DFT results

[r2SCAN meta-GGA] Cd2Hg8Se3STe6 (Pm): energy of mixing from CdHg4Se2Te3 and CdHg4S2Te3 in the R3m structure = 0.321 meV/atom
[SevenNet-l3i5 (machine-learned potential)] UHg2(10-10) surface (P6/mmm), 4.4 Å film: surface energy = 0.83 J/m2
[PBEsol+DMFT] TaWSSe3 (Cm), Nb_Ta (next to 1 S and 5 Se), 1 in 4: largest lasting moment of a d shell in the paramagnet = 0.260 μB, largest instantaneous moment of a d shell = 1.710 μB
[r2SCAN meta-GGA] Ga6Se5S, Bi_Se (site 4 of 5) in a sheet, 1 in 15 (remark: doubtful): work function = 5.78 eV
[DFT (PBEsol)] manganese(0001) surface (P63/mmc), 9.9 Å film: work function = 5.20 eV; vs experiment: Mn (I-43m): work function 4.1 eV (photoelectric)
[DFT-LDA] V6W (P-1): density of states within about 0.4 eV of the Fermi level = 1.465 states/eV per atom
[r2SCAN meta-GGA] Ti2C (I41/amd), Zn substituting for Ti, 1 in 16: lattice constant a = 6.091 Å, lattice constant c = 8.591 Å, mean distance from the doped site to its 3 nearest neighbours = 2.236 Å, change in volume per atom = -0.787 %
[r2SCAN0] BaP2O4H4 (Ccce), Cl_O, 1 in 16 (remark: doubtful): computed widest gap near the Fermi level = 3.648 eV
[DFT (PBEsol)] Ga2GeSe (I-42d): shear modulus (Hill average) = 31.43 GPa, Young's modulus (Hill average) = 80.03 GPa, elastic constant C11 = 86.09 GPa, elastic constant C12 = 46.71 GPa, elastic constant C13 = 43.50 GPa, elastic constant C33 = 89.77 GPa
[DFT (PBEsol)] NbVC (C2/m), Nb_V[0], 36-atom cell, from the pure elements: defect formation energy = -0.16 eV
[HSE06 hybrid DFT] Pb2Sn2S3Se(110) surface (P4mm), 8.8 Å film: computed band gap = 1.09 eV
[HSE06 hybrid DFT] Nb8As3P5 (Amm2): computed gap between filled and empty levels = 0.000 eV
[HSE06 hybrid DFT] LaZnPS(11-20) surface (R-3m), 4.3 Å film: mean distance to the nearest neighbour = 2.495 Å, distance between the film's outermost nuclei = 2.841 Å, shortest distance between two atoms = 2.310 Å
[PET-OMat-S (machine-learned potential)] KMnCl3 (P4/mbm) (remark: not the ground state): volume = 25.4 Å³/atom
[r2SCAN+D3(BJ)] HfTiS2Se2 (Pm): volume = 22.2 Å³/atom
[HSE03] BaMnFeAs2 (I-4m2): net moment = 1.40 μB/atom
[DFT-LDA] Ca2AuN (Cmcm) (remark: doubtful: it includes the strain energy of another functional's geometry): energy of formation = -0.98 eV/atom
[DFT (PBEsol)] VSn2(0001) surface (P6422), 12.1 Å film (remark: doubtful): surface energy = 1.03 J/m2
[r2SCAN meta-GGA] MnPd4Al5 (P4/mmm), (110) surface, 8.5 Å film: work function = 4.77 eV
[r2SCAN meta-GGA] Hf6RhSn2 (P-62m), V_Sn[0], 27-atom cell: mean outward shift of the defect site's first shell of neighbours = -0.135 Å, largest shift of a host atom = 0.252 Å
[HSE06 hybrid DFT] Cs2Rb2HgBi2(11-20) surface (R-3m), 6.4 Å film: electron affinity = 1.51 eV
[DFT (PBEsol)] In5N2As2Sb (Cm): lattice constant a = 13.33 Å, lattice constant b = 3.980 Å, lattice constant c = 10.01 Å
[r2SCAN+SOC] SnGe2 (I-4m2), Al substituting for Ge (next to 4 Sn), 1 in 20 (remark: doubtful: it includes the strain energy of another functional's geometry): substitution energy = 0.44 eV
[HSE06 hybrid DFT] Sr2Mg2SiSn (P21/m): volume = 28.1 Å³/atom